DFT results

Pb2TeS [#166], substitutional selenium on the sulfur site, biaxially strained by -1.5% in the (0001) plane ({111} in cubic notation), 14.3% replaced by selenium by PBEsol → calculated largest spacing between adjacent energy levels near the Fermi level 0.284 eV, calculated HOMO-LUMO energy gap ΔE_HL 0.284 eV
wurtzite InN [P63mc] by PBE+D3(BJ) → calculated largest spacing between adjacent energy levels near the Fermi level 0.211 eV, calculated HOMO-LUMO energy gap ΔE_HL 0.000 eV [lab value: band gap = 0.7 eV (300 K, direct)]
lithium manganese nitride (Li2MnN2) [#164], substitutional carbon on the nitrogen site, x_C = 6.25% by r2SCAN → calculated largest spacing between adjacent energy levels near the Fermi level 0.646 eV, calculated HOMO-LUMO energy gap ΔE_HL 0.216 eV
lithium thiophosphate [#42], substitutional germanium on the phosphorus site, at a (110) biaxial strain of -0.75% (ordered structure's axes), site fraction 1/4 by r2SCAN → calculated largest spacing between adjacent energy levels near the Fermi level 3.172 eV, calculated HOMO-LUMO energy gap ΔE_HL 0.000 eV
TlBiTe2 [R-3m] by HSE06 → calculated largest spacing between adjacent energy levels near the Fermi level 0.919 eV, calculated HOMO-LUMO energy gap ΔE_HL 0.919 eV
Ge3SiO8 [#12] by PBE+D3(BJ) → calculated largest spacing between adjacent energy levels near the Fermi level 2.308 eV, calculated HOMO-LUMO energy gap ΔE_HL 2.308 eV
HgZn3S2Te2 [#8] by LAK → calculated largest spacing between adjacent energy levels near the Fermi level 0.201 eV, calculated HOMO-LUMO energy gap ΔE_HL 0.201 eV
Ge3Si3N8 [#146], neutral vacancy on the germanium sublattice, supercell of 28 atoms by HSE06 → calculated largest spacing between adjacent energy levels near the Fermi level 2.162 eV, calculated HOMO-LUMO energy gap ΔE_HL 1.391 eV, net spin magnetic moment per cell 4 Bohr magnetons, maximum spin magnetic moment on a single atom 0.578 Bohr magnetons